Computed values

When an O atom (bonded to 1 In, 1 Ga and 1 Zn; 3.41 Å from the defect) at interstitial H (charge -1; as H on metal; nearest metals Zn at 1.6 Å, Ga at 1.7 Å, Ga at 3.5 Å, In at 3.5 Å and In at 3.6 Å) in amorphous In-Ga-Zn oxide (In:Ga:Zn = 1:1:2) is calculated with HSE06 on r2SCAN geometries (remark: such values missed their lab check; a learned potential made the glass; usually not the lowest form at this charge), the quadrupole coupling C_Q of ¹⁷O is 5.13 MHz. When an O atom (bonded to 2 In and 1 Ga; to 3 In and 1 Ga without the defect; 3.54 Å from the defect) at an O vacancy holding two H (charge 0; as two H on metals; the missing O was bonded to 2 In and 1 Ga; nearest metals Ga at 1.9 Å, In at 2.0 Å, In at 2.1 Å, In at 3.4 Å and In at 3.8 Å) in amorphous indium-gallium oxide (2:1 In:Ga) is calculated with LAK on r2SCAN geometries (remark: such values missed their lab check; a learned potential made the glass; the structure isn't a minimum in HSE06; includes a lasting rearrangement of the glass), the quadrupole coupling C_Q of ¹⁷O is 1.59 MHz. We ran LAK on r2SCAN geometries on an O atom (bonded to 3 In at 2.12 to 2.21 Å) in amorphous indium gallium zinc oxide with an atomic ratio of In:Ga:Zn = 4:1:1 (no defects, quench #6) (remark: such values missed their lab check; a learned potential made the glass) and found that its quadrupole coupling C_Q of ¹⁷O is 2.04 MHz. We ran r²SCAN on an O atom (bonded to 3 Ga and 1 Zn; 3.25 Å from the defect) at an O vacancy holding two H (charge +2; as one H on metal and a hydroxyl; the missing O was bonded to 3 Ga; nearest metals Ga at 1.9 Å, Ga at 2.0 Å, Ga at 2.1 Å, Zn at 3.0 Å and Ga at 3.1 Å) in amorphous gallium-zinc oxide (5:1 Ga:Zn) (remark: such values missed their lab check; a learned potential made the glass) and found that its quadrupole coupling C_Q of ¹⁷O is 2.88 MHz and its field-gradient asymmetry η is 0.22. When an O atom (of a hydroxyl; neighbours Zn at 1.95 Å (which has 5 O), In at 2.10 Å (6 O); H at 0.983 Å; 0.98 Å from the defect) at interstitial H (charge +1; as a hydroxyl; nearest metals Zn at 2.3 Å, In at 2.6 Å, Ga at 2.8 Å, Zn at 2.9 Å and Ga at 2.9 Å) in amorphous In-Ga-Zn oxide (In:Ga:Zn = 1:3:2) is calculated with LAK on r2SCAN geometries (remark: such values missed their lab check; a learned potential made the glass; includes a lasting rearrangement of the glass; the sign means little, as η is near 1), the quadrupole coupling C_Q of ¹⁷O is 5.89 MHz and the field-gradient asymmetry η is 0.98. We ran HSE06 on r2SCAN geometries on an O atom (bonded to 3 Ga; 2.81 Å from the defect) at an O vacancy holding one H (charge -1; as H on metal; the missing O was bonded to 3 Ga; nearest metals Ga at 1.9 Å, Ga at 1.9 Å, Ga at 2.0 Å, Ga at 2.6 Å and Ga at 3.2 Å) in a-Ga2O3 (remark: such values missed their lab check; a learned potential made the glass; metals trap two of the electrons) and found that its quadrupole coupling C_Q of ¹⁷O is 5.29 MHz. We ran r²SCAN on an O atom (bonded to 2 In and 2 Ga; 3.71 Å from the defect) at interstitial H (charge -1; as H on metal; nearest metals Zn at 1.6 Å, Zn at 1.8 Å, Zn at 2.9 Å, In at 3.3 Å and Ga at 3.5 Å) in amorphous indium gallium zinc oxide with an atomic ratio of In:Ga:Zn = 1:2:1 (remark: such values missed their lab check; a learned potential made the glass; usually not the lowest form at this charge; includes a lasting rearrangement of the glass) and found that its quadrupole coupling C_Q of ¹⁷O is 2.90 MHz and its field-gradient asymmetry η is 0.44. We ran r²SCAN on an O atom (bonded to 1 In, 1 Ga and 1 Zn; 3.21 Å from the defect) at interstitial H (charge +1; as a hydroxyl; nearest metals Ga at 2.3 Å, Zn at 2.3 Å, Zn at 2.7 Å, Ga at 2.8 Å and In at 3.0 Å) in low-density non-crystalline InGaZnO4 (mass density 5.53 g/cm³) (remark: such values missed their lab check; a learned potential made the glass) and found that its quadrupole coupling C_Q of ¹⁷O is -3.94 MHz and its field-gradient asymmetry η is 0.75. We ran HSE06 on r2SCAN geometries on an O atom (neighbours Ga at 1.92 Å (which has 4 O), Ga at 1.95 Å (5 O), In at 2.19 Å (6 O), Zn at 2.39 Å (4 O); 2.42 Å from the defect) at interstitial H (charge -1; as H on metal; nearest metals Zn at 1.7 Å, Ga at 2.0 Å, In at 2.2 Å, In at 2.3 Å and Zn at 2.9 Å) in amorphous indium gallium zinc oxide with an atomic ratio of In:Ga:Zn = 2:3:1 (remark: such values missed their lab check; a learned potential made the glass; usually not the lowest form at this charge) and found that its quadrupole coupling C_Q of ¹⁷O is 4.73 MHz and its field-gradient asymmetry η is 0.61. When an O atom (bonded to 2 Ga and 1 Zn; 2.63 Å from the defect) at an O vacancy holding one H (charge -1; as H on metal; the missing O was bonded to 1 Ga and 3 Zn; nearest metals Zn at 1.5 Å, Ga at 1.7 Å, Zn at 2.0 Å, Zn at 2.3 Å and Ga at 3.5 Å) in amorphous In-Ga-Zn oxide (In:Ga:Zn = 1:3:6) is calculated with LAK on r2SCAN geometries (remark: such values missed their lab check; a learned potential made the glass; metals trap two of the electrons, and in HSE06 such forms are almost never as stable as charge +1), the quadrupole coupling C_Q of ¹⁷O is 5.21 MHz. When an O atom (bonded to 2 In and 1 Ga; 2.75 Å from the defect) at interstitial H (charge +1; as a hydroxyl; nearest metals Ga at 2.2 Å, In at 2.6 Å, In at 3.0 Å, Ga at 3.1 Å and In at 3.2 Å) in amorphous In-Ga oxide (In:Ga = 3:1) is calculated with HSE06 on r2SCAN geometries (remark: such values missed their lab check; a learned potential made the glass), the quadrupole coupling C_Q of ¹⁷O is 5.26 MHz. When an O atom (bonded to 1 In and 3 Zn at 1.96 to 2.18 Å) in amorphous indium-zinc oxide (1:2 In:Zn) (no defects, quench #4) is calculated with r2SCAN with semicore states (remark: such values missed their lab check; a learned potential made the glass), the quadrupole coupling C_Q of ¹⁷O is -2.14 MHz. When an O atom (bonded to 1 In and 2 Ga; 2.69 Å from the defect) at interstitial H (charge +1; as a hydroxyl; nearest metals Ga at 2.3 Å, Zn at 2.5 Å, Ga at 2.7 Å, In at 2.7 Å and Ga at 3.0 Å) in amorphous indium gallium zinc oxide with an atomic ratio of In:Ga:Zn = 3:2:1 is calculated with HSE06 on r2SCAN geometries (remark: such values missed their lab check; a learned potential made the glass), the quadrupole coupling C_Q of ¹⁷O is 5.95 MHz. We ran LAK on r2SCAN geometries on an O atom (bonded to 3 In and 1 Ga; 2.77 Å from the defect) at an O vacancy holding one H (charge +1; as H on metal; the missing O was bonded to 4 In; nearest metals In at 2.1 Å, In at 2.2 Å, In at 2.6 Å, In at 2.6 Å and In at 3.7 Å) in amorphous indium gallium zinc oxide with an atomic ratio of In:Ga:Zn = 3:1:1 (remark: such values missed their lab check; a learned potential made the glass) and found that its quadrupole coupling C_Q of ¹⁷O is -1.30 MHz. We ran LAK on r2SCAN geometries on an O atom (bonded to 4 In; 2.59 Å from the defect) at interstitial H (charge -1; as H on metal; nearest metals In at 1.8 Å, In at 1.8 Å, In at 3.2 Å, In at 3.5 Å and In at 3.6 Å) in amorphous indium-zinc oxide (2:1 In:Zn) (remark: such values missed their lab check; a learned potential made the glass; usually not the lowest form at this charge; includes a lasting rearrangement of the glass) and found that its quadrupole coupling C_Q of ¹⁷O is -1.33 MHz. When an O atom (bonded to 2 Ga and 1 Zn at 1.83 to 1.97 Å) in amorphous Ga-Zn oxide (Ga:Zn = 1:1) (defect-free, quenched sample 6) is calculated with LAK on r2SCAN geometries (remark: such values missed their lab check; a learned potential made the glass), the quadrupole coupling C_Q of ¹⁷O is 4.53 MHz. We ran LAK on r2SCAN geometries on an O atom (bonded to 1 Ga and 2 Zn at 1.85 to 2.05 Å) in amorphous Ga-Zn oxide (Ga:Zn = 1:5) (defect-free, quenched sample 4) (remark: such values missed their lab check; a learned potential made the glass) and found that its quadrupole coupling C_Q of ¹⁷O is 3.82 MHz. We ran LAK on r2SCAN geometries on an O atom (bonded to 1 In and 3 Zn; 3.90 Å from the defect) at interstitial H (charge -1; as a hydroxyl; nearest metals Ga at 2.3 Å, Zn at 2.6 Å, In at 2.7 Å, Ga at 2.8 Å and In at 2.8 Å) in amorphous indium gallium zinc oxide with an atomic ratio of In:Ga:Zn = 3:1:2 (remark: such values missed their lab check; a learned potential made the glass; it may ionize in a larger cell; metals trap two of the electrons, and in HSE06 such forms are almost never as stable as charge +1) and found that its quadrupole coupling C_Q of ¹⁷O is 1.63 MHz. When an O atom (bonded to 4 Ga; 3.62 Å from the defect) at interstitial H (charge +1; as a hydroxyl; nearest metals Ga at 2.4 Å, Ga at 2.4 Å, Ga at 2.8 Å, Zn at 3.0 Å and Ga at 3.1 Å) in amorphous In-Ga-Zn oxide (In:Ga:Zn = 1:4:1) is calculated with r²SCAN (remark: such values missed their lab check; a learned potential made the glass), the quadrupole coupling C_Q of ¹⁷O is 3.09 MHz and the field-gradient asymmetry η is 0.45. We ran LAK on r2SCAN geometries on an O atom (bonded to 2 Ga and 1 Zn; 3.73 Å from the defect) at an O vacancy holding one H (charge -1; as H on metal; the missing O was bonded to 1 Ga and 3 Zn; nearest metals Ga at 1.7 Å, Zn at 1.9 Å, Zn at 2.1 Å, Zn at 2.3 Å and Ga at 3.5 Å) in amorphous gallium-zinc oxide (1:2 Ga:Zn) (remark: such values missed their lab check; a learned potential made the glass; metals trap two of the electrons, and in HSE06 such forms are almost never as stable as charge +1) and found that its quadrupole coupling C_Q of ¹⁷O is 5.61 MHz. We ran HSE06 on r2SCAN geometries on an O atom (bonded to 3 Ga and 1 Zn; to 2 Ga and 2 Zn without the defect; 2.42 Å from the defect) at an O vacancy holding one H (charge +1; as H on metal; the missing O was bonded to 3 Ga; nearest metals Ga at 1.8 Å, Ga at 1.9 Å, Ga at 2.8 Å, Ga at 3.5 Å and Ga at 3.7 Å) in amorphous Ga-Zn oxide (Ga:Zn = 2:1) (remark: such values missed their lab check; a learned potential made the glass; includes a lasting rearrangement of the glass) and found that its quadrupole coupling C_Q of ¹⁷O is -1.90 MHz. We ran r²SCAN on an O atom (bonded to 4 Zn; 2.63 Å from the defect) at interstitial H (charge -1; as H on metal; nearest metals Zn at 1.7 Å, Zn at 1.9 Å, In at 2.3 Å, Zn at 2.5 Å and Zn at 3.1 Å) in amorphous In-Ga-Zn oxide (In:Ga:Zn = 5:1:6) (remark: such values missed their lab check; a learned potential made the glass; usually not the lowest form at this charge; includes a lasting rearrangement of the glass) and found that its quadrupole coupling C_Q of ¹⁷O is 1.86 MHz and its field-gradient asymmetry η is 0.41. We ran LAK on r2SCAN geometries on an O atom (bonded to 3 In at 2.14 to 2.26 Å) in amorphous In-Ga-Zn oxide (In:Ga:Zn = 10:1:1) (defect-free, quenched sample 5) (remark: such values missed their lab check; a learned potential made the glass) and found that its quadrupole coupling C_Q of ¹⁷O is 3.36 MHz. When an O atom (bonded to 3 In; to 4 In without the defect; 3.02 Å from the defect) at an O vacancy holding one H (charge -1; as H on metal; the missing O was bonded to 3 In; nearest metals In at 1.9 Å, In at 2.0 Å, In at 3.4 Å, In at 3.5 Å and Zn at 3.5 Å) in amorphous In-Zn oxide (In:Zn = 5:1) is calculated with r²SCAN (remark: such values missed their lab check; a learned potential made the glass; it may ionize in a larger cell; metals trap two of the electrons, and in HSE06 such forms are almost never as stable as charge +1), the quadrupole coupling C_Q of ¹⁷O is 5.02 MHz and the field-gradient asymmetry η is 0.52.